{"compound": "La2Sc2Ga2O", "space_group": "No. 139", "method": "DFT-r2SCAN", "principal component of the electric field gradient at the lanthanum site [×10²¹ V/m²]": 4.59, "EFG asymmetry parameter η at the La site": 0.00, "magnitude of CQ(La) [MHz]": 22.8, "highest La NQR frequency [MHz]": 4.89, "principal component of the electric field gradient at the scandium site [×10²¹ V/m²]": -1.59, "EFG asymmetry parameter η at the Sc site": 0.43}
{"compound": "Sc5RhCu4", "space_group": "P4/mmm", "method": "DFT-r2SCAN", "principal component of the electric field gradient at the rhodium site [×10²¹ V/m²]": -0.70, "EFG asymmetry parameter η at the Rh site": 0.00}
{"compound": "BiZrNbO6", "space_group": "No. 163", "method": "DFT-r2SCAN", "principal component of the electric field gradient at the oxygen site [×10²¹ V/m²]": 3.60, "EFG asymmetry parameter η at the O site": 0.05, "magnitude of CQ(O) [MHz]": 2.23, "highest O NQR frequency [MHz]": 0.668}
{"compound": "BaMg2Ir", "space_group": "No. 63", "method": "DFT-r2SCAN", "principal component of the electric field gradient at the barium site [×10²¹ V/m²]": 9.81, "EFG asymmetry parameter η at the Ba site": 0.80, "magnitude of CQ(Ba) [MHz]": 56.0, "highest Ba NQR frequency [MHz]": 30.8, "principal component of the electric field gradient at the magnesium site [×10²¹ V/m²]": 2.06, "EFG asymmetry parameter η at the Mg site": 0.27}
{"compound": "Fe2NbAl", "space_group": "P4/mmm", "method": "DFT-r2SCAN", "principal component of the electric field gradient at the aluminum site [×10²¹ V/m²]": 1.96, "EFG asymmetry parameter η at the Al site": 0.00, "magnitude of CQ(Al) [MHz]": 6.95, "highest Al NQR frequency [MHz]": 2.08}
{"compound": "KTl2In3F12", "space_group": "No. 166", "method": "DFT-r2SCAN", "principal component of the electric field gradient at the indium site [×10²¹ V/m²]": -10.7, "EFG asymmetry parameter η at the In site": 0.17, "magnitude of CQ(In) [MHz]": 200, "highest In NQR frequency [MHz]": 33.3}
{"compound": "K5O2I", "space_group": "No. 63", "method": "r²SCAN+rVV10", "principal component of the electric field gradient at the oxygen site [×10²¹ V/m²]": -1.63, "EFG asymmetry parameter η at the O site": 0.89, "magnitude of CQ(O) [MHz]": 1.01, "highest O NQR frequency [MHz]": 0.271, "principal component of the electric field gradient at the iodine site [×10²¹ V/m²]": 1.87, "EFG asymmetry parameter η at the I site": 0.30}
{"compound": "Y2MnRh4P3", "space_group": "No. 115", "method": "DFT-r2SCAN", "principal component of the electric field gradient at the yttrium site [×10²¹ V/m²]": -3.06, "EFG asymmetry parameter η at the Y site": 0.44, "principal component of the electric field gradient at the manganese site [×10²¹ V/m²]": 0.36, "EFG asymmetry parameter η at the Mn site": 0.00, "magnitude of CQ(Mn) [MHz]": 2.85, "highest Mn NQR frequency [MHz]": 0.855}
{"compound": "LaPd2Sn", "space_group": "No. 194", "method": "DFT-r2SCAN", "principal component of the electric field gradient at the lanthanum site [×10²¹ V/m²]": -6.79, "EFG asymmetry parameter η at the La site": 0.00, "magnitude of CQ(La) [MHz]": 33.8, "highest La NQR frequency [MHz]": 7.25, "principal component of the electric field gradient at the palladium site [×10²¹ V/m²]": 8.58, "EFG asymmetry parameter η at the Pd site": 0.00}
{"compound": "KRhF6", "space_group": "No. 148", "method": "DFT-r2SCAN", "principal component of the electric field gradient at the potassium site [×10²¹ V/m²]": 0.90, "EFG asymmetry parameter η at the K site": 0.54, "magnitude of CQ(K) [MHz]": 1.31, "highest K NQR frequency [MHz]": 0.685, "principal component of the electric field gradient at the rhodium site [×10²¹ V/m²]": 23.5, "EFG asymmetry parameter η at the Rh site": 0.55}
{"compound": "LiMn3(HPO4)2(PO4)", "space_group": "No. 15", "method": "r²SCAN+U", "principal component of the electric field gradient at the lithium site [×10²¹ V/m²]": 0.162, "EFG asymmetry parameter η at the Li site": 0.72, "magnitude of CQ(Li) [MHz]": 0.156, "highest Li NQR frequency [MHz]": 0.085, "principal component of the electric field gradient at the hydrogen site [×10²¹ V/m²]": 1.16, "EFG asymmetry parameter η at the H site": 0.39}
{"compound": "C4H8BF4N5", "space_group": "No. 2", "method": "r²SCAN+rVV10", "principal component of the electric field gradient at the boron site [×10²¹ V/m²]": 0.148, "EFG asymmetry parameter η at the B site": 0.85, "magnitude of CQ(B) [MHz]": 0.145, "highest B NQR frequency [MHz]": 0.081}